Calculated properties

Compound	Method	Remark	Result
AlBr* + * → Al* + Br* on Mo(321), with * a surface site	harmonic transition-state theory on RPBE//rev-vdW-DF2	-	200 °C forward rate constant, log10(k/s⁻¹) 11.4; 300 °C forward rate constant, log10(k/s⁻¹) 11.5; 400 °C forward rate constant, log10(k/s⁻¹) 11.6; log10 of the backward rate constant in site⁻¹ s⁻¹ at 300 °C and unit coverages 7.7; log10 of the probability of reaction per surface impingement from the gas at 300 °C 0.0
the reaction SiH* → H* + Si* on Rh(111)	harmonic transition-state theory on r2SCAN+rVV10//rev-vdW-DF2	the same calculation in rev-vdW-DF2 missed its lab check on barriers; the saddle is mainly another motion than the bond's breaking; the slab's lower magnetic state isn't used	200 °C forward rate constant, log10(k/s⁻¹) 7.1; 300 °C forward rate constant, log10(k/s⁻¹) 8.2; 400 °C forward rate constant, log10(k/s⁻¹) 8.9; log10 of the backward rate constant in site⁻¹ s⁻¹ at 300 °C and unit coverages 6.5
Zn(C₂H₅)₂F* dissociation to Zn(C₂H₅)₂* + F* at the (0001) surface of ruthenium	harmonic transition-state theory on optB88-vdW//rev-vdW-DF2	the same calculation in rev-vdW-DF2 missed its lab check on barriers; only an estimate, as no saddle converged; a reactant or product has no intact minimum; further bonds break past the saddle	200 °C forward rate constant, log10(k/s⁻¹) 12.7; 300 °C forward rate constant, log10(k/s⁻¹) 12.9; 400 °C forward rate constant, log10(k/s⁻¹) 13.1